Calculated properties

cubic BN (F-43m) with Mg/(Mg+B) = 6.25% (5.3×10²¹ cm⁻³), periodic array of neutral dopants, at the undoped r2SCAN lattice, site symmetry -43m | DFT (r2SCAN) (remark: not checked against measurements; the moment in the relaxation may come from a coarse k-mesh) | total magnetic moment per dopant: 0.97 μ_B